DFT results

Q: What does DFT-HSE06 give for C9 Fe3 O9 Te2 in P-1 (pressure: 0.5 GPa)?
A: The calculated band gap is 2.5 eV.

Q: What does DFT-PBEsol give for Mn4N3 in I4/mmm?
A: The calculated band gap is 0.0 eV.

Q: What does DFT-HSE06 give for Al4NbC5 in I4/m?
A: The calculated band gap is 0.0 eV.

Q: What does DFT-HSE06 give for Bi1 C3 Lu1 N6 in R3 (biaxial ε_∥ = -2%, (0001) plane)?
A: The volume is 16 Å³ per atom.